Calculated properties

At the r²SCAN+rVV10 level, NiAl (110)/HfO2 (001) (baddeleyite type) shows an equilibrium interfacial distance d0 of 1.76 angstrom.

According to r²SCAN+rVV10 with dielectric-dependent hybrid r²SCAN band edges, cubic BeTe (100) on a cubic AlAs (100) substrate, lattice match 2 (remark: this method missed its lab check) has a band offset CBM(BeTe) − CBM(AlAs) of 1.15 eV.

According to r²SCAN+rVV10 with HSE06 band edges, the cubic FeRh (100)/orthorhombic Ba3P4 (100) contact (remark: this method failed a lab check: a barrier's change between two metals on one substrate) has an n-type barrier height of 0.53 eV and a p-type barrier height of 0.54 eV.

According to r²SCAN, Ca on CdTe(110) has an interfacial energy γ of -4.04 J/m^2.

According to r²SCAN+rVV10, cubic RuAl (111) deposited on trigonal ZrS2 (0001) (remark: this method failed a lab check: work of separation) has an ideal work of separation of 1.99 J/m^2.

According to r²SCAN+rVV10 with HSE06 band edges, P3121 GeO2(10-11) on Fddd Sc2Te3(001) has a band offset VBM(GeO2) − VBM(Sc2Te3) of -4.53 eV and a band offset CBM(GeO2) − CBM(Sc2Te3) of 0.57 eV.

At the r²SCAN with HSE06 band edges level, Cd deposited on AlN (10-10) (remark: this method failed its lab check) shows an n-type barrier height of 2.76 eV and a p-type barrier height of 2.85 eV.

According to r²SCAN, Ta3Ga on top of a-HfO2 (remark: a learned potential made the glass; this method failed a lab check: effective work function on HfO₂) has an EWF of 3.899 eV.